First-principles data

ScBiAs2O8 (#30) by DFT-r2SCAN -> static εr 28.5
ordered Ga0.5Al1.5NP (#156) by DFT-HSE06 -> enthalpy of formation -0.57 eV/atom
K5AuO2Te (#123) by MACE-MPA-0+D3(BJ) (machine-learned potential) -> G_Hill 10.86 GPa, polycrystalline Young's modulus (Hill) 28.31 GPa, elastic modulus C11 43.43 GPa, elastic modulus C12 9.27 GPa, elastic modulus C13 14.21 GPa, elastic modulus C33 56.49 GPa
CsSnTeS2 (P1) by PET-OMat-S (machine-learned potential) -> bulk modulus B 12 GPa
LiCuSc2Te4 (I-42m) by optB88-vdW -> wavenumber of the lowest-lying optical phonon at the Brillouin zone centre (negative if imaginary) 25.43 cm-1
InPdAu6 (#139) by DFT-r2SCAN (remark: without LO-TO splitting) -> highest phonon wavenumber at q = 0 (without LO–TO splitting) 151 cm-1
SC16 gallium(III) arsenide (#205), uniaxial strain ∥ [001]: +3%, transverse dimensions constant by DFT-HSE06 -> calculated band gap 0.00 eV; vs observed: unstrained GaAs (F-43m): band gap 1.4 eV (300 K)
RbTe (#55) by DFT-r2SCAN -> atomic volume 40.3 Å3/atom
Zr8MgAl (#83) by DFT-PBEsol (remark: without LO-TO splitting) -> highest phonon wavenumber at q = 0 (without LO–TO splitting) 276 cm-1
Ba3HfZr2O9 (#164) by DFT (LDA) (remark: doubtful: it includes the strain energy of another functional's geometry) -> enthalpy of formation -3.75 eV/atom
NbSiC2 (#160) by DFT-HSE06 (remark: doubtful: it includes the strain energy of another functional's geometry) -> enthalpy of formation 0.10 eV/atom
ScCa2BiO6 (#146) by DFT-HSE06 -> calculated minimum direct energy gap 3.958 eV